DFT results

Ti$_{2}$GaN [P6$_{3}$/mmc, no. 194] | HSE06 (remark: doubtful: it includes the strain energy of another functional's geometry) | formation energy: -1.30 eV/atom
Ru$_{4}$Al$_{3}$Ge [P4/mmm, no. 123] | r²SCAN | formation energy: -0.61 eV/atom
MgZn5O6 [P-3m1] | LDA (remark: doubtful: it includes the strain energy of another functional's geometry) | formation energy: -1.86 eV/atom
MgPb$_{2}$SnTe$_{4}$ [P2/m, no. 10] | TM | formation energy: -0.47 eV/atom